Simulation summary

According to RPBE//rev-vdW-DF2, CH2CN* + O* -> CHCN* + OH* on Mo (110) has an activation energy Ea (reference: reactants adsorbed separately) of 1.71 eV. According to optB88-vdW//rev-vdW-DF2, *C6H6 + *O → *cyclo[CCHCHCHCHCH] + *OH on the (10-11) facet of Ru (remark: the same calculation in rev-vdW-DF2 missed its lab check) has an activation energy Ea (reference: reactants adsorbed separately) of 1.55 eV. At the r2SCAN+rVV10//rev-vdW-DF2 level, the reaction Rh(acac)(CO)2* + O* → Rh(CH3C(O)CHC(CH2)O)(CO)2* + OH* on Rh(111) precovered with 5.1 O per nm² (1.57 nm² cell, acac: acetylacetonate) (remark: the same calculation in rev-vdW-DF2 missed its lab check on clean surfaces' barriers; the slab's lower magnetic state isn't used) shows an activation energy Ea (reference: reactants adsorbed separately) of 0.98 eV. At the optB88-vdW//rev-vdW-DF2 level, CH2CO* + O* -> CHCO* + OH* on Ni (111) (remark: the same calculation in rev-vdW-DF2 missed its lab check) shows an activation energy Ea (reference: reactants adsorbed separately) of 1.10 eV. According to rev-vdW-DF2, the reaction Rh(acac)3* + H* → Rh(acac)2* + Hacac* on Si-terminated MnP-type RhSi(011) (axes b < a < c) (Hacac: acetylacetone (enol), acac: acetylacetonate) (remark: this method missed its lab check; the path may rise further; only an estimate, as no saddle converged) has an activation energy Ea (reference: reactants adsorbed separately) of 1.02 eV.